1. wet chemical oxidation of the Ge-Si bond in SiGe (cluster model Ge(SiH₃)(OH)₂-SiH₃) by aqueous H₂O₂, with 1 more explicit water and 1 M etchant, oxidation over multiple steps: PBE0-D3(BJ)/SMD//B3LYP-D4 (remark: this method missed its lab check; the change with temperature is unreliable; ωB97M-V's barriers for Ge and SiGe are far above those from measured etch rates) log10 of the per-bond transition state theory rate in s⁻¹ at 80 °C in 1 M etchant -1.8
2. aqueous cleavage of the Si-H bond of SiH2(CH3)-H (a cluster model of hydrogen-rich SiC or SiCO) by water, direct mechanism in pure water, no adduct, 3 extra explicit H2O: PBE0-D3(BJ)/SMD//B3LYP-D4 (remark: this method missed its lab check; the change with temperature is unreliable) lg(k/s⁻¹) per bond from Eyring theory in pure H2O at 80 °C -7.2, lg(k/s⁻¹) per bond from Eyring theory in pure H2O at 160 °C -4.9
3. aqueous Al-N scission with HF as the etching species (Al(OH)F(H₂O)-NHAl(OH)₂(H₂O) cluster for AlN), 3 additional explicit waters, etchant concentration 1 mol/L, via initial coordination of the entering group to the metal: ωB97M-V/C-PCM//B3LYP-D4 (remark: this method missed its lab check; the change with temperature is unreliable; the metal has fewer neighbors than in many solids, so may react far more easily than its film; the metal may hold too few waters; ωB97M-V's barriers on metals are below measured ones; forms with a further bridge, which can be much lower, were left out) log10 of the per-bond transition state theory rate in s⁻¹ at 80 °C in 1 M etchant 4.0
4. aqueous cleavage of the Si-C bond of SiH-CH2 at a corner of the cage Si4(CH2)6, whose other corners bear H (a cluster model of SiC) by HF, reactants plus 3 explicit H2O, etchant conc. 1 M, direct non-adduct route: r²SCAN-D4/SMD//B3LYP-D4 (remark: this method missed its lab check; the change with temperature is unreliable) log10 of the per-bond transition state theory rate in s⁻¹ at 80 °C in 1 M etchant -15.5
5. the aqueous cleavage of the Hf-N bond of Hf(NH2)3-NHHf(NH2)3 (a cluster model of a nitrogen-rich nitride of Hf) by HF2⁻, 3 further explicit waters, etchant at 1 mol/L, a path on which the metal first binds the new group: ωB97M-V/C-PCM//B3LYP-D4 (remark: this method missed its lab check; the change with temperature is unreliable; the metal has fewer neighbors than in many solids, so may react far more easily than its film; the metal may hold too few waters; ωB97M-V's barriers on metals are below measured ones; forms with a further bridge, which can be much lower, were left out) log10 of the per-bond transition state theory rate in s⁻¹ at 80 °C in 1 M etchant 5.1
6. the aqueous cleavage of the Si-Si bond of Si(OH)3-SiH2CH3 (a cluster model of carbon-doped silicon) by HF, 3 further explicit waters, etchant at 1 mol/L, associative path: DLPNO-CCSD(T)/CBS//B3LYP-D4 plus ωB97M-V/SMD solvation (remark: this method missed its lab check; the change with temperature is unreliable) log10 of the per-bond transition state theory rate in s⁻¹ at 80 °C in 1 M etchant -5.3
7. cleavage of SiH₂(NH₂)-H at its Si-H bond by the HF₂⁻ anion in water, a cluster model of hydrogen-rich nitride or polysilazane, 3 additional explicit H₂O, etchant at 1 mol L⁻¹, associative reaction path: DLPNO-CCSD(T)/CBS//B3LYP-D4 plus ωB97M-V/SMD solvation (remark: this method missed its lab check; the change with temperature is unreliable; probably overstates the barrier, as another protonated group would leave first) log10 of the per-bond transition state theory rate in s⁻¹ at 80 °C in 1 M etchant 2.0
8. aqueous-phase Si–N bond breaking by HCl in silicon nitride modeled by the Si(NH₂)₂F-NHSiH₃ cluster, 3 more waters included explicitly, 1 mol dm⁻³ etchant with its components already associated, proceeds associatively: r²SCAN-D4/SMD//B3LYP-D4 (remark: this method missed its lab check; the change with temperature is unreliable; probably overstates the barrier, as another protonated group would leave first; another of the molecules may react from a side branch more easily; ωB97M-V's Si-N barriers are far below those from measured etch rates) log10 of the Eyring rate constant per bond (s⁻¹) at 80 °C and 1 M preassociated etchant 1.7
9. HF₂⁻-mediated Ga–N bond scission in the GaN model cluster Ga(OH)F(H₂O)-NHGa(OH)₂(H₂O) in water, 3 additional explicit waters, etchant concentration 1 mol/L, via initial coordination of the entering group to the metal: ωB97M-V/C-PCM//B3LYP-D4 (remark: this method missed its lab check; the change with temperature is unreliable; the metal has fewer neighbors than in many solids, so may react far more easily than its film; the metal may hold too few waters; ωB97M-V's barriers on metals are below measured ones; forms with a further bridge, which can be much lower, were left out) log10 of the per-bond transition state theory rate in s⁻¹ at 80 °C in 1 M etchant 3.2
10. OH⁻-mediated Si–O bond scission in the SiO₂ model cluster SiF₃-OSiH₃ in water, with 1 more explicit water and 1 M etchant, adduct-forming associative path: LC-ωPBE-D3(BJ)/SMD//B3LYP-D4 (remark: this method missed its lab check; the change with temperature is unreliable; with so few waters the barrier may be far off) log10 of the per-bond transition state theory rate in s⁻¹ at 80 °C in 1 M etchant -0.5
11. the aqueous cleavage of the Si-N bond of SiF3-N(SiH3)2 (a cluster model of silicon nitride) by OH⁻, 2 further explicit waters, etchant at 1 mol/L, associative path: LC-ωPBE-D3(BJ)/SMD//B3LYP-D4 (remark: this method missed its lab check; the change with temperature is unreliable; ωB97M-V's Si-N barriers are far below those from measured etch rates) log10 of the per-bond transition state theory rate in s⁻¹ at 80 °C in 1 M etchant 1.7
12. the aqueous cleavage of the Si-Si bond of SiH2(SiH3)-SiH3 (a cluster model of silicon) by water, no further explicit waters, etchant at 1 mol/L, direct path with no adduct: ωB97M-V/C-PCM//B3LYP-D4 (remark: this method missed its lab check; the change with temperature is unreliable) lg(k/s⁻¹) per bond from Eyring theory in pure H2O at 80 °C -14.4, lg(k/s⁻¹) per bond from Eyring theory in pure H2O at 160 °C -10.1
13. HF₂⁻-mediated Hf–O bond scission in the HfO₂ model cluster HfF₃-OHf(OH)₃ in water, 3 additional explicit waters, etchant concentration 1 mol/L, via initial coordination of the entering group to the metal: LC-ωPBE-D3(BJ)/SMD//B3LYP-D4 (remark: this method missed its lab check; the change with temperature is unreliable; the metal has fewer neighbors than in many solids, so may react far more easily than its film; the metal may hold too few waters; ωB97M-V's barriers on metals are below measured ones; forms with a further bridge, which can be much lower, were left out) log10 of the per-bond transition state theory rate in s⁻¹ at 80 °C in 1 M etchant 3.8
14. the aqueous cleavage of the Si-N bond of Si(OH)3-NHSi(OH)3 (a cluster model of silicon nitride) by HF with H3PO4, 3 further explicit waters, etchant at 1 mol/L, its parts already together, associative path: LC-ωPBE-D3(BJ)/SMD//B3LYP-D4 (remark: this method missed its lab check; the change with temperature is unreliable; rough, as its top isn't a saddle; ωB97M-V's Si-N barriers are far below those from measured etch rates) log10 of the Eyring rate constant per bond (s⁻¹) at 80 °C and 1 M preassociated etchant 6.7, log10 of the Eyring rate constant per bond (s⁻¹) at 160 °C and 1 M preassociated etchant 5.6
15. aqueous cleavage of the Si-Ge bond of SiH-Ge at a corner of a ten-atom cage cut from silicon and capped with H, as on a (111) face, with Si elsewhere (a cluster model of SiGe) by water, associative route in pure H₂O, 3 explicit waters in addition to the reactants: PBE0-D3(BJ)/SMD//B3LYP-D4 (remark: this method missed its lab check; the change with temperature is unreliable; rough, as its top isn't a saddle; ωB97M-V's barriers for Ge and SiGe are far above those from measured etch rates) lg(k/s⁻¹) per bond from Eyring theory in pure H2O at 80 °C -6.8, lg(k/s⁻¹) per bond from Eyring theory in pure H2O at 160 °C -4.5
16. aqueous Sc-N scission with H₃PO₄ as the etching species (ScF₂(H₂O)-NHSc(OH)₂(H₂O) cluster for ScN), 3 additional explicit waters, etchant concentration 1 mol/L, via initial coordination of the entering group to the metal: LC-ωPBE-D3(BJ)/SMD//B3LYP-D4 (remark: this method missed its lab check; the change with temperature is unreliable; the metal has fewer neighbors than in many solids, so may react far more easily than its film; the metal may hold too few waters; ωB97M-V's barriers on metals are below measured ones; forms with a further bridge, which can be much lower, were left out) log10 of the per-bond transition state theory rate in s⁻¹ at 80 °C in 1 M etchant 3.9, log10 of the per-bond transition state theory rate in s⁻¹ at 160 °C in 1 M etchant 5.6